β-Si3N4(0001) with 6.0 OH and 6.0 NH per nm², ordered monolayer of the silanetriol C12H28O3Si (O-H* + R-Si(OH)3 → O-Si(OH)2R* + H2O, R = dodecyl), 4 molecules per nm², 2 per cell by rev-vdW-DF2 (remark: this kind of calculation missed its lab check; the silanes aren't cross-linked) → ML thickness (top atom of uncoated substrate to top atom of film, leaving out H) 13.5 Å
clean RuAl(110) surface, ordered monolayer of the alcohol C10H5F17O (R-OH → RO* + ½ H2, R = 1H,1H,2H,2H-perfluorodecyl), areal density 2.28 nm⁻², 2-molecule supercell by rev-vdW-DF2 (remark: this kind of calculation missed its lab check; r2SCAN+rVV10's magnetism here may be an artefact) → ML thickness (top atom of uncoated substrate to top atom of film, leaving out H) 10.4 Å
clean Ni(111), ordered monolayer of the sulfonic acid C12H26O3S (R-SO3H → RSO3* + ½ H2, R = dodecyl), areal density 3.21 nm⁻², 1-molecule supercell by rev-vdW-DF2 (remark: this kind of calculation missed its lab check) → ML thickness (top atom of uncoated substrate to top atom of film, leaving out H) 11.5 Å
clean Rh(111), ordered monolayer of the phosphonic acid C11H23O3P (R-PO(OH)2 → RPO3H* + ½ H2, R = undec-10-enyl), areal density 4.02 nm⁻², 1-molecule supercell by rev-vdW-DF2 (remark: this kind of calculation missed its lab check) → ML thickness (top atom of uncoated substrate to top atom of film, leaving out H) 12.6 Å